Simulation summary

When a short-circuited capacitor of (100)-oriented tetragonal ZrO$_2$ (space group P42/nmc) with (110)-oriented rhodium electrodes (d = 8 cation planes, strain-clamped to the polar phase, pseudocubic (pc) setting, in-plane 4-fold axis along the polar phase's long axis, fcc Rh coherently strained to it, sharp single-domain model) is calculated with LDA on r2SCAN+rVV10 geometries (remark: not checked against measurements), the energy relative to the same capacitor with a polar film is 55 meV per formula unit and the part of the energy relative to the polar capacitor that comes from the two interfaces and the field is 0.21 J/m².
When a shorted capacitor of tetragonal (P42/nmc) ZrO2 (100) between RuAl(110) electrodes (8 cation planes thick, clamped to the polar phase's lattice, pseudocubic indices, fourfold axis in the plane along the polar phase's long axis, CsCl-type RuAl strained to fit the film, abrupt single-domain model) is calculated with RPBE on r2SCAN+rVV10 geometries (remark: not checked against measurements), the energy relative to the same capacitor with a polar film is 46 meV per formula unit and the part of the energy relative to the polar capacitor that comes from the two interfaces and the field is 0.03 J/m².